Calculated properties

(110) AgPt₂B surface in P2₁/m, 12.5 Å slab
functional: DFT (PBEsol)
work function: 5.1 eV

IrSbP in P21/c, (001) surface, 8.6 Å film
functional: DFT (PBEsol)
surface energy: 1.4 J/m2

PtNb2S6, neutral S vacancy (site 1 of 3) in a sheet, 27-atom cell
functional: HSE03
remark: doubtful
work function: 5.5 eV

Ac₂SrS₂H₄ in I4/mmm
functional: r2SCAN0
calculated widest gap near the Fermi level: 3.149 eV
calculated gap between filled and empty levels: 3.149 eV

ordered SrSn₀.₇₅Si₀.₁₂₅Ge₀.₁₂₅ in Fmm2
functional: r2SCAN meta-GGA
density of states within about 0.4 eV of the Fermi level: 0.396 states/eV per atom
energy of mixing from Sr4Sn3Si and Sr4Sn3Ge in the Pmm2 structure: -0.131 meV/atom

Sn₂Ni₉W in P4/mmm, cadmium substituting for tin (CdSn), substituted fraction x = 1/8
functional: DFT-LDA
remark: doubtful: it includes the strain energy of another functional's geometry
substitution energy: 0.4 eV

Zr2B in R3m, (11-20) surface, 9.5 Å film
functional: HSE06 hybrid DFT
remark: doubtful: the cells may differ in a second way, such as a distortion that only some of them made, so their differences needn't come from the stated change
work function: 3.2 eV

In₂Ag₄YCe in P4/mmm
functional: DFT (PBEsol)
density of states within about 0.4 eV of the Fermi level: 1.495 states/eV per atom
spin polarisation near the Fermi level: 45.29 %
largest spin moment on one atom: 0.568 μB
energy of mixing from CeAg2In and YAg2In in the Fm-3m structure: 7.806 meV/atom

CrKCs₂Br₆ in Fm3̄m, neutral fluorine at an interstitial site (Fᵢ), simulation box of 30 atoms
functional: DFT (PBEsol)
net spin moment of the cell: 8 μB
largest spin moment on one atom: 2.848 μB

NiCoFe₂Ge₈ in Immm
functional: PET-OMat-S (machine-learned potential)
shear modulus (Hill average): 51.58 GPa
Young's modulus (Hill average): 133.2 GPa
highest zone-centre vibration of the computed cell: 334.1 cm⁻¹
energy of mixing from FeCoGe4 and FeNiGe4 in the Cmmm structure: 0.324 meV/atom
Poisson's ratio (Hill average): 0.291
longitudinal speed of sound in a polycrystal: 5.174 km/s

In6NPSb4 in Pmm2, neutral In vacancy (next to 2 N), 24-atom cell, from the pure elements
functional: r2SCAN+SOC
remark: doubtful: it includes the strain energy of another functional's geometry
formation energy: 2.3 eV

Bi₂Pt₃Se₂ in I2₁3, lead substituting for platinum (PbPt), substituted fraction x = 1/12
functional: TM
density of states within about 0.4 eV of the Fermi level: 0.327 states/eV per atom

CuInTe2 in I-42d, Hg substituting for Cu, 1 in 10
functional: PET-OMat-S (machine-learned potential)
substitution energy: 0.3 eV

W3Si4 in I4/mmm, (100) surface, 6.3 Å film
functional: HSE06 hybrid DFT
density of states within about 0.2 eV of the Fermi level: 0.477 states/eV per atom

tetragonal perovskite HfSrO₃, lutetium substituting for hafnium (LuHf), substituted fraction x = 1/6
functional: N12
calculated widest gap near the Fermi level: 4.092 eV
calculated gap between filled and empty levels: 0.000 eV
observed: undoped HfSrO3 (cubic perovskite, Pm-3m): band gap = 6.1 eV

MoHf₂N₃ in P6̄m2, neutral nitrogen interstitial (Nᵢ), 48-atom supercell, referenced to the pure elements
functional: r2SCAN meta-GGA
remark: doubtful
formation energy: 1.9 eV

(001) tetragonal PdF₂ surface, 5.2 Å slab
functional: DFT (PBEsol)
work function: 5.6 eV

K₂TeBr₄I₂ in I4/m, bismuth substituting for tellurium (BiTe), substituted fraction x = 1/4
functional: RS-DDH
calculated widest gap near the Fermi level: 2.105 eV
net spin moment of the cell: 1 μB
largest spin moment on one atom: 0.132 μB

La8Sn5P in I-4, neutral La vacancy (9-fold site), 28-atom cell, from the pure elements
functional: rev-vdW-DF2
remark: doubtful: it includes the strain energy of another functional's geometry
formation energy: 2.4 eV

Au₂Nb in P6/mmm, lead substituting for gold (PbAu), substituted fraction x = 1/18
functional: DFT (PBEsol)
density of states within about 0.4 eV of the Fermi level: 0.597 states/eV per atom

L10 PtV
functional: DFT (PBEsol)
formation energy: -0.6 eV/atom

Cd₇Se₅Te₂ in R3m
functional: r2SCAN+D3(BJ)
calculated widest gap near the Fermi level: 0.554 eV
calculated gap between filled and empty levels: 0.554 eV

Ni₂CoW in I4̄m2, neutral cobalt monovacancy (VCo), 32-atom supercell, referenced to the pure elements
functional: r2SCAN meta-GGA
formation energy: 1.8 eV

BiCuO₃, (100)-oriented film, roughly 10 angstroms thick, using the ordered phase's crystallographic axes, outermost bismuth atoms replaced by antimony
functional: DFT (PBEsol)
calculated band gap: 0.0 eV